DFT results

formula & symmetry & system & functional & remark & result \\
\hline
cubic boron monoarsenide & F-43m, no. 216 & N_As center, spin-1/2 defect with net charge -1, N in an off-center position & r²SCAN & - & on-site force constant of N (softest direction) 9.6 eV/Å²; on-site force constant of N (intermediate direction) 25.5 eV/Å²; on-site force constant of N (stiffest direction) 25.5 eV/Å² \\
boron nitride & F-43m, no. 216 & - & GGA-PBEsol & - & on-site force constant of N (in any direction) 37.6 eV/Å² \\
gallium(III) nitride & - & - & GGA-PBEsol & - & on-site force constant of N (softest direction) 18.3 eV/Å²; on-site force constant of N (intermediate direction) 18.5 eV/Å²; on-site force constant of N (stiffest direction) 18.5 eV/Å² \\
zinc-blende AlAs & F-43m & N on As's site, neutral & HSE & - & on-site force constant of N (in any direction) 11.6 eV/Å² \\
indium(III) arsenide & - & N_As center, charge state q = 0 & r²SCAN & the host's gap nearly or wholly closes in this functional & on-site force constant of N (in any direction) 9.9 eV/Å² \\
magnesia & - & N_O center, zero net charge, N↑ − N↓ = 1 & HSE & - & on-site force constant of N (softest direction) 12.4 eV/Å²; on-site force constant of N (intermediate direction) 14.3 eV/Å²; on-site force constant of N (stiffest direction) 14.3 eV/Å² \\
zinc-blende GeSi & F-43m & interstitial N, ordered model, charge -1 & HSE & from a small supercell, whose images affect the defect strongly & on-site force constant of N (softest direction) 2.6 eV/Å²; on-site force constant of N (intermediate direction) 13.1 eV/Å²; on-site force constant of N (stiffest direction) 39.7 eV/Å² \\